DFT results

Crystal & Case & Functional & Remark & Result \\
\hline
monoclinic Ga2O3 & N-on-O substitution, on O bonded to 3 Ga at 1.91 Å on average, magnetization 1 μB per cell at charge +4 and 0 μB per cell at charge +3 & r2SCAN & it has rearranged away from the named sites; the same atoms are lower as another defect; one charge is never the lowest (negative U); the spin is unsure; the host also self-traps holes; such barriers missed their lab check, and real ones can be far lower & hole capture barrier E_b (classical, CCD, initial charge state q = +3) 0.32 eV \\
B4 ZnO & Mn-on-Zn substitution, total magnetic moment 4 μB for q = +1 and 5 μB for q = 0 & DD-r2SCAN & the carrier changes its orbital on the way; from an extrapolated curve; such barriers missed their lab check, and real ones can be far lower & hole capture barrier E_b (classical, CCD, initial charge state q = 0) 0.01 eV \\